compound  symmetry  case  theory  remark  surface energy σ [J m⁻²]
NiFe(10-10)  No. 166  film thickness 5.8 Å  PET-OMat-S (machine-learned potential)  -  2.34
Ti2Pd3(001)  No. 63  film thickness 4.6 Å  DFT-r2SCAN  doubtful: it includes the strain energy of another functional's geometry  1.64
PtNiSi2(100)  No. 31  film thickness 5.3 Å  MACE-MPA-0 (machine-learned potential)  -  1.59
In2SeS(100)  No. 31  film thickness 6.1 Å  DFT-PBE  -  0.49